{"formula": "zinc blende gallium monophosphide", "case": "chromium substituting for gallium, charge 0, spin 3/2, about C3v symmetry, nucleus: Cr with 4 P at 2.36 to 2.38 Å, part of the defect and with the most spin", "xc": "DD-PBE0 on HSE06 geometries", "remark": "transition-metal guests' couplings missed their lab check; the orbital term is left out, and may be large", "Fermi contact hyperfine coupling of ⁵³Cr [MHz]": 12.5, "axial part (A∥ − A_iso)/2 of the ⁵³Cr hyperfine tensor [MHz]": -4.19}
{"formula": "sinoite (disilicon dinitride oxide)", "case": "chromium substituting for silicon, charge -1, spin 3/2, about C1 symmetry, nucleus: Cr with 1 O at 1.84 Å and 3 N at 1.91 to 1.92 Å, part of the defect and with the most spin", "xc": "DD-PBE0 on HSE06 geometries", "remark": "transition-metal guests' couplings missed their lab check; the orbital term is left out, and may be large", "Fermi contact hyperfine coupling of ⁵³Cr [MHz]": 25.4, "axial part (A∥ − A_iso)/2 of the ⁵³Cr hyperfine tensor [MHz]": -3.49}